Sc3RuC4 on a ZnSe (110) substrate was studied in r2SCAN, where its interfacial energy equals -0.96 J/m^2.
a TaP (001) contact to Ba3As14 (010) was studied in r2SCAN+rVV10 with HSE06 band edges (remark: this method failed a lab check: a barrier's change between two metals on one substrate), where its n-SBH equals 1.28 eV and its p-SBH equals 0.48 eV.
Hf3Rh5 on an AlN (000-1) substrate was studied in r2SCAN, where its interfacial energy equals 2.25 J/m^2.
the BP (110)/cubic LaAlO3 (110) heterointerface was studied in r2SCAN+rVV10 with HSE06 band edges, where its Ev(BP) - Ev(LaAlO3) equals 3.03 eV and its Ec(BP) - Ec(LaAlO3) equals 0.11 eV.
Within a dielectric-dependent hybrid+SOC, K0.5Na0.5SbO3/K0.5Na0.5TaO3 on K0.5Na0.5SbO3(001) is found to have an Ev(K0.5Na0.5SbO3) - Ev(K0.5Na0.5TaO3) of -0.397 eV, a computed band gap of K0.5Na0.5SbO3 of 2.577 eV and a computed band gap of K0.5Na0.5TaO3 of 4.019 eV.
Within r2SCAN+rVV10, Pm-3m PrCd(100) on I-42d CuPN2(101) is found to have a d_min (film–substrate) of 2.33 Å and an interface dipole potential step ΔV of -1.74 eV.
Within r2SCAN+rVV10, Pt2Si (101) grown on GdVO4 (110) is found to have a d_min (film–substrate) of 2.21 Å and an interface dipole potential step ΔV of 0.16 eV.
ML SnS supported on Sb (0001) was studied in r2SCAN+rVV10, where its unrelaxed interfacial cleavage energy equals 0.338 J/m^2, its interlayer distance equals 3.194 Å, its contact work function equals 4.245 eV and its vacuum level (VL) shift due to the added sheet equals -0.089 eV.
the CuAlSe2 (110)/ZnGeAs2 (110) heterointerface was studied in r2SCAN+rVV10 with HSE06 band edges (remark: not checked against measurements), where its Ev(CuAlSe2) - Ev(ZnGeAs2) equals -0.83 eV and its Ec(CuAlSe2) - Ec(ZnGeAs2) equals 0.46 eV.
Within r2SCAN+rVV10, CaSc2O4 (001) grown on AgSbF6 (100) is found to have a work of separation (WoS) of 0.85 J/m^2, a d_min (film–substrate) of 2.09 Å and an interface dipole potential step ΔV of 0.55 eV.
an a-SiO2/largely crystalline HfO2 stack with a dipole layer of LaO_x, 10.9×10¹⁴ cations cm⁻² was studied in r2SCAN (remark: a learned potential made the glass; this method failed its lab check), where its change in threshold voltage equals -0.911 V, its extra thickness equals 4.368 Å and its formation energy E_f per cation (crystalline oxide reference) equals -0.445 eV.
Within r2SCAN+rVV10 with HSE06 band edges, the Sb2S3 (100)/BaMoO4 (001) heterointerface is found to have an Ev(Sb2S3) - Ev(BaMoO4) of 2.44 eV and an Ec(Sb2S3) - Ec(BaMoO4) of -1.30 eV.
Within r2SCAN+rVV10 with HSE06 band edges, Bi(0001) on Ta3N5(110) (pseudobrookite structure) is found to have an n-SBH of 0.42 eV.
Within r2SCAN+rVV10, TaB2 (10-11) grown on CsAu (110) (remark: this method failed a lab check: work of separation) is found to have a work of separation (WoS) of 0.97 J/m^2.
a-Ta0.7Dy0.3O2.2/4H-SiC was studied in r2SCAN (remark: a learned potential made the glass), where its insulator mass density ρ equals 7.569 g cm⁻³ and its gate dielectric optical permittivity ε_opt equals 3.938.
Within r2SCAN, Tl on an InAlP2 (001) substrate is found to have an interfacial energy of 0.77 J/m^2.
Pm-3m TbHg(110) on F-43m CdTe(110) was studied in r2SCAN+rVV10 with HSE06 band edges (remark: this method failed a lab check: a barrier's change between two metals on one substrate; 4f levels left out), where its n-SBH equals 0.08 eV and its p-SBH equals 1.22 eV.
Within r2SCAN+rVV10 with HSE06 band edges, a Cu3Au (111) contact to CuNbO3 (021) (remark: this method failed a lab check: a barrier's change between two metals on one substrate) is found to have an n-SBH of 0.44 eV and a p-SBH of 1.80 eV.
Within r2SCAN with HSE06 band edges, MoN on a GaP (001) substrate (remark: this method failed a lab check: a barrier's change between two contacts on one III–V crystal; this method failed a lab check: a barrier's change between two nitrides or other such compounds on Si or Ge) is found to have an n-SBH of 1.02 eV and a p-SBH of 1.21 eV.
C2/c Y2SiO5(10-1) on P-4m2 HgCdTe2(001) [zincblende (100)] was studied in r2SCAN+rVV10 with HSE06 band edges, where its Ev(Y2SiO5) - Ev(HgCdTe2) equals -2.42 eV and its Ec(Y2SiO5) - Ec(HgCdTe2) equals 3.71 eV.
monolayer GaTe on NbC(100) was studied in r2SCAN+rVV10, where its unrelaxed interfacial cleavage energy equals 0.491 J/m^2, its interlayer distance equals 3.242 Å, its contact work function equals 3.668 eV and its vacuum level (VL) shift due to the added sheet equals 0.184 eV.
cubic GeTe (100) grown on hexagonal Si3N4 (10-10) was studied in r2SCAN+rVV10, where its work of separation (WoS) equals 1.56 J/m^2, its d_min (film–substrate) equals 1.99 Å and its interface dipole potential step ΔV equals -1.39 eV.
Within HSE06+SOC, the Si–SiGe (12.5% Ge) heterointerface, strained to Si0.5Ge0.5 (001) is found to have an Ec(Si0.875Ge0.125) - Ec(Si) of 0.099 eV, an Ev(Si) - Ev(Si0.875Ge0.125) of -0.059 eV, a computed band gap of Si of 0.793 eV and a computed band gap of Si0.875Ge0.125 of 0.833 eV.
Within r2SCAN with HSE06 band edges, Pt2Ga3 on a Ge (110) substrate (remark: this method failed its lab check) is found to have an n-SBH of 0.67 eV and a p-SBH of -0.01 eV.
Within r2SCAN+rVV10, Ir(111) on IrSi(010) (MnP structure) (remark: this method failed its lab check) is found to have an interfacial cleavage energy of 4.44 J/m^2, a W_adh (upper limit 2 × metal surface energy) of 4.44 J/m^2 and an equilibrium contact angle of 58 °.
P63/mmc PtSn(10-10) on R-3c AlF3(11-20) was studied in r2SCAN+rVV10 with HSE06 band edges (remark: this method failed a lab check: a barrier's change between two metals on one substrate), where its n-SBH equals 1.28 eV and its p-SBH equals 9.46 eV.
Within r2SCAN, La in hcp Co at 500 K is found to have an intergranular segregation free energy of -1.021 eV, a strongest segregation energy of -0.909 eV and a misfit volume ΔV of 15.707 Å3.
Ag(001) on Si3N4(0001) (α-silicon nitride structure) was studied in r2SCAN+rVV10 (remark: this method failed its lab check), where its interfacial cleavage energy equals 0.89 J/m^2, its W_adh (upper limit 2 × metal surface energy) equals 0.89 J/m^2 and its equilibrium contact angle equals 108 °.
Within r2SCAN+rVV10 with HSE06 band edges, the TeO2/HfNBr vdW heterojunction is found to have an Ec(TeO2) - Ec(HfNBr) of 1.069 eV.
the interface between OsZr and a-Al2O3 was studied in r2SCAN (remark: a learned potential made the glass), where its metal work function after separation from the dielectric equals 3.222 eV and its work of separation with slabs frozen at the interface geometry equals 3.029 J/m^2.
Within r2SCAN+rVV10, RhTe (10-10) grown on GaAs (110) (remark: this method failed a lab check: work of separation) is found to have a work of separation (WoS) of 1.12 J/m^2.
Al replacing Si at the interface between Si(110) and SiO2, abrupt interface structure (1.59×10¹⁴ per cm²) was studied in HSE06 (remark: energies inside the insulator are largely the cost of charging the slab; an idealized interface; this method failed its lab check), where its ΔE vs. main interface site (Si site, Si interior) equals 0.66 eV and its E(Si site, 1st atomic layer of Si) − E(main interface site) equals 0.00 eV.